Calculated properties

Compound	Symmetry	Theory	Energy given off on taking up solid Mg [eV per Mg atom]	Mass that the first step takes up as Mg [%]
LaRu₂Ge₂	I4/mmm	DFT-r2SCAN	0.06	26.2